ordered Ga0.75Al0.25P0.5As0.5 (space group R3m), +1% (11-20) biaxial strain by DFT-PBEsol (remark: without LO-TO splitting) -> highest optical phonon frequency at Γ 423 cm⁻¹
HfSn2 (space group Cmcm), -1.5% (001) biaxial strain by MACE-MPA-0 (machine-learned potential) (remark: without LO-TO splitting) -> highest optical phonon frequency at Γ 179 cm⁻¹
Al3InP2As2 (space group Pmm2) by PET-OMAD-S (machine-learned potential) (remark: without LO-TO splitting) -> highest optical phonon frequency at Γ 422 cm⁻¹
CuAlSn2O6 (space group R3) by SevenNet-0 (machine-learned potential) (remark: without LO-TO splitting) -> highest optical phonon frequency at Γ 627 cm⁻¹